Simulation summary

Within r²SCAN, YAl11 (I41/amd, no. 141) is found to have an average Bader volume of Y of 17.9 Å^3 and an average Bader volume of Al of 17.7 Å^3.